Computed values

We ran harmonic transition-state theory on r²SCAN+rVV10//rev-vdW-DF2 on Ru–CH₂CHCHCH₂ bond cleavage in adsorbed Ru(CH₂CHCHCH₂), giving Ru* + CH₂CHCHCH₂*, on Ru(0001) (remark: the same calculation in rev-vdW-DF2 missed its lab check on barriers) and found that its log10 of the forward rate constant in s⁻¹ (200 °C) is 8.1, its log10 of the forward rate constant in s⁻¹ (300 °C) is 8.9, its log10 of the forward rate constant in s⁻¹ (400 °C) is 9.5 and its log10 of the backward rate constant in s⁻¹ (300 °C, per site at unit coverages) is 7.0.

We ran harmonic transition-state theory on rev-vdW-DF2 on Ta(NH₂)Cl₄* → Ta(NH)Cl₄* + H* on the N-terminated ε-TaN(101̄1) surface (remark: this method missed its lab check on barriers; a bond is so stretched that an adsorbate may be little more than its pieces; a lower path, on which other bonds change too, may exist; the barrier may be far too high, as the path may not begin at the reactant's lowest pose) and found that its log10 of the forward rate constant in s⁻¹ (200 °C) is -0.3, its log10 of the forward rate constant in s⁻¹ (300 °C) is 2.2, its log10 of the forward rate constant in s⁻¹ (400 °C) is 3.9 and its log10 of the backward rate constant in s⁻¹ (300 °C, per site at unit coverages) is -9.0.

When the reaction Cu(dmap)2* → Cu(CH3N(CH3)CH2C(CH3)O)(dmap)* + H* on Al-terminated θ-CuAl2(001) precovered with 1.1 dmap per nm² (1.83 nm² cell, dmap: 1-dimethylamino-2-propoxide) is calculated with harmonic transition-state theory on r²SCAN+rVV10//rev-vdW-DF2 (remark: the same calculation in rev-vdW-DF2 missed its lab check on clean surfaces' barriers; the surface itself rearranges; may be too fast, as any rise to the separated fragments isn't counted), the log10 of the forward rate constant in s⁻¹ (200 °C) is -1.4, the log10 of the forward rate constant in s⁻¹ (300 °C) is 1.2, the log10 of the forward rate constant in s⁻¹ (400 °C) is 3.0 and the log10 of the reaction probability per collision from the gas (300 °C, if the layer doesn't block it) is 0.0.

When the reaction CH4* → CH3* + H* on Rh(111) precovered with 6.0 CH3 per nm² (1.01 nm² cell) is calculated with harmonic transition-state theory on r²SCAN+rVV10//rev-vdW-DF2 (remark: the same calculation in rev-vdW-DF2 missed its lab check on clean surfaces' barriers; the search may have missed a lower arrangement of the layer; the slab's lower magnetic state isn't used), the log10 of the forward rate constant in s⁻¹ (200 °C) is 2.5, the log10 of the forward rate constant in s⁻¹ (300 °C) is 3.9, the log10 of the forward rate constant in s⁻¹ (400 °C) is 4.8, the log10 of the backward rate constant in s⁻¹ (300 °C, per site at unit coverages) is 6.5 and the log10 of the reaction probability per collision from the gas (300 °C, if the layer doesn't block it) is -6.8.

We ran harmonic transition-state theory on rev-vdW-DF2 on the elementary step CCN* + * → C2* + N* on Ir(111) (remark: this method missed its lab check on barriers) and found that its log10 of the forward rate constant in s⁻¹ (200 °C) is -12.8, its log10 of the forward rate constant in s⁻¹ (300 °C) is -8.5, its log10 of the forward rate constant in s⁻¹ (400 °C) is -5.4 and its log10 of the backward rate constant in s⁻¹ (300 °C, per site at unit coverages) is -2.8.

When MoCl₄_ads + BH₂_ads → MoCl₃_ads + BH₂Cl_ads over Mo(110) is calculated with harmonic transition-state theory on r²SCAN+rVV10//rev-vdW-DF2 (remark: the same calculation in rev-vdW-DF2 missed its lab check on barriers; only an estimate, as no saddle converged), the log10 of the forward rate constant in s⁻¹ (200 °C, per site at unit coverages) is -1.7, the log10 of the forward rate constant in s⁻¹ (300 °C, per site at unit coverages) is 0.9, the log10 of the forward rate constant in s⁻¹ (400 °C, per site at unit coverages) is 2.7 and the log10 of the backward rate constant in s⁻¹ (300 °C, per site at unit coverages) is 13.1.

We ran harmonic transition-state theory on optB88-vdW//rev-vdW-DF2 on the formation of SiHF₂* and an adsorbed hydrogen atom from SiH₂F₂* on silicon-terminated C49-type TiSi₂(021) (Miller indices for a < c < b) (remark: the same calculation in rev-vdW-DF2 missed its lab check on barriers) and found that its log10 of the forward rate constant in s⁻¹ (200 °C) is 11.7, its log10 of the forward rate constant in s⁻¹ (300 °C) is 11.8, its log10 of the forward rate constant in s⁻¹ (400 °C) is 11.9, its log10 of the backward rate constant in s⁻¹ (300 °C, per site at unit coverages) is 4.9 and its log10 of the reaction probability per collision from the gas (300 °C) is -2.5.

When the elementary step CH₃C(O)CHC(CH₂)O* + * → CH₂C(O)CHC(CH₂)O* + H* on Ni(111) is calculated with harmonic transition-state theory on RPBE//rev-vdW-DF2, the log10 of the forward rate constant in s⁻¹ (200 °C) is 6.3, the log10 of the forward rate constant in s⁻¹ (300 °C) is 7.4, the log10 of the forward rate constant in s⁻¹ (400 °C) is 8.2 and the log10 of the backward rate constant in s⁻¹ (300 °C, per site at unit coverages) is 9.4.

We ran harmonic transition-state theory on r²SCAN+rVV10//rev-vdW-DF2 on the reaction Sc(C2H5)Cp2* + H* → ScCp2* + C2H6* on Al/Sc-terminated Al3Sc(111) (remark: the same calculation in rev-vdW-DF2 missed its lab check on barriers) and found that its log10 of the forward rate constant in s⁻¹ (200 °C, per site at unit coverages) is 2.0, its log10 of the forward rate constant in s⁻¹ (300 °C, per site at unit coverages) is 4.0, its log10 of the forward rate constant in s⁻¹ (400 °C, per site at unit coverages) is 5.4 and its log10 of the backward rate constant in s⁻¹ (300 °C, per site at unit coverages) is -2.0.

We ran harmonic transition-state theory on RPBE//rev-vdW-DF2 on the reaction Ti(CH3CH(CH2)CH3)(N(CH3)2)2Cl* → Ti(N(CH3)2)2Cl* + CH3CH(CH2)CH3* on Al-terminated γ-TiAl(110) (remark: may include the slab's own magnetism; the program warned about an electronic state) and found that its log10 of the forward rate constant in s⁻¹ (200 °C) is 10.5, its log10 of the forward rate constant in s⁻¹ (300 °C) is 11.1, its log10 of the forward rate constant in s⁻¹ (400 °C) is 11.4 and its log10 of the backward rate constant in s⁻¹ (300 °C, per site at unit coverages) is 1.3.

When the reaction WH2Cp2* → WH2(cyclo[CCHCHCHCH])(Cp)* + H* on W(110) is calculated with harmonic transition-state theory on RPBE//rev-vdW-DF2 (remark: it probably has a faster way to split), the log10 of the forward rate constant in s⁻¹ (200 °C) is 6.3, the log10 of the forward rate constant in s⁻¹ (300 °C) is 7.6, the log10 of the forward rate constant in s⁻¹ (400 °C) is 8.5, the log10 of the backward rate constant in s⁻¹ (300 °C, per site at unit coverages) is -0.5 and the log10 of the reaction probability per collision from the gas (300 °C) is 0.0.

We ran harmonic transition-state theory on r²SCAN+rVV10//rev-vdW-DF2 on the elementary step NH₂NH* → NH₂* + NH* on TiN(100) with mixed N/Ti termination (remark: the same calculation in rev-vdW-DF2 missed its lab check on barriers) and found that its log10 of the forward rate constant in s⁻¹ (200 °C) is 5.2, its log10 of the forward rate constant in s⁻¹ (300 °C) is 6.7, its log10 of the forward rate constant in s⁻¹ (400 °C) is 7.8 and its log10 of the backward rate constant in s⁻¹ (300 °C, per site at unit coverages) is -3.1.

When the RhCl(PF₃)₂ + AlCl₂ → Rh(PF₃)₂ + AlCl₃ reaction with all species adsorbed on Al/Rh-terminated RhAl(110) is calculated with harmonic transition-state theory on r²SCAN+rVV10//rev-vdW-DF2 (remark: the same calculation in rev-vdW-DF2 missed its lab check on barriers; a lower minimum lies just before the saddle), the log10 of the forward rate constant in s⁻¹ (200 °C, per site at unit coverages) is 13.0, the log10 of the forward rate constant in s⁻¹ (300 °C, per site at unit coverages) is 13.1 and the log10 of the forward rate constant in s⁻¹ (400 °C, per site at unit coverages) is 13.1.

When SiHI₂* dissociation to SiI₂* + H* over the hexagonal MoSi₂(101̄1) surface with Si termination is calculated with harmonic transition-state theory on RPBE//rev-vdW-DF2 (remark: the surface itself rearranges; an adsorbate has partly split; the saddle has no imaginary mode on a rigid slab; the barrier may be too low, as DFT didn't follow the whole path), the log10 of the forward rate constant in s⁻¹ (200 °C) is 12.3, the log10 of the forward rate constant in s⁻¹ (300 °C) is 12.4 and the log10 of the forward rate constant in s⁻¹ (400 °C) is 12.4.

We ran harmonic transition-state theory on RPBE//rev-vdW-DF2 on decomposition of adsorbed CCC to adsorbed C2 and adsorbed atomic carbon on Si-terminated CoSi₂(111) (remark: the surface itself rearranges) and found that its log10 of the forward rate constant in s⁻¹ (200 °C) is 3.8, its log10 of the forward rate constant in s⁻¹ (300 °C) is 5.5, its log10 of the forward rate constant in s⁻¹ (400 °C) is 6.6 and its log10 of the backward rate constant in s⁻¹ (300 °C, per site at unit coverages) is 9.9.

We ran harmonic transition-state theory on r²SCAN+rVV10//rev-vdW-DF2 on the reaction OC(O)CFO* → OC(O)CO* + F* on Cu(111) (remark: the same calculation in rev-vdW-DF2 missed its lab check on barriers) and found that its log10 of the forward rate constant in s⁻¹ (200 °C) is 3.5, its log10 of the forward rate constant in s⁻¹ (300 °C) is 5.1, its log10 of the forward rate constant in s⁻¹ (400 °C) is 6.3 and its log10 of the backward rate constant in s⁻¹ (300 °C, per site at unit coverages) is 6.4.